perturbation theory (r2SCAN) predicts that MgZnSe2 in Pmn21 has an electronic permittivity, as AMSET was given it of 5.2. perturbation theory (r2SCAN) gives Cd2BeTe3 in Cc an electronic permittivity, as AMSET was given it of 7.4. perturbation theory (r2SCAN) predicts that hexagonal Al$_{2}$CaP$_{2}$ in #194 has an electronic permittivity, as AMSET was given it of 9.1. perturbation theory (r2SCAN) predicts that rhombohedral SnGeO$_{3}$ in #148 has an electronic permittivity, as AMSET was given it of 4.4. perturbation theory (r2SCAN) predicts that tetragonal AgBaTeF in #129 has an electronic permittivity, as AMSET was given it of 5.7. perturbation theory (r2SCAN) gives tetragonal SnMgCs$_{2}$Te$_{4}$ in #121 an electronic permittivity, as AMSET was given it of 5.4. perturbation theory (r2SCAN) predicts that orthorhombic TaBa$_{3}$As$_{3}$O in #62 has an electronic permittivity, as AMSET was given it of 6.7. perturbation theory (r2SCAN) predicts that monoclinic K$_{3}$SiTe$_{3}$ in #12 has an electronic permittivity, as AMSET was given it of 4.6. perturbation theory (r2SCAN) predicts that BaCu2SnSe4 in Ama2 has an electronic permittivity, as AMSET was given it of 8.7. perturbation theory (r2SCAN) gives olivine-type Mg$_{2}$GeS$_{4}$ an electronic permittivity, as AMSET was given it of 4.9. perturbation theory (r2SCAN) predicts that La2MgPtO6 in P21/c has an electronic permittivity, as AMSET was given it of 5.0. perturbation theory (r2SCAN) predicts that chalcopyrite SnZnP$_{2}$ in #122 (temperature: 600, bands: hse06, carriers: electrons, doping: 19) has an electronic permittivity, as AMSET was given it of 10.5.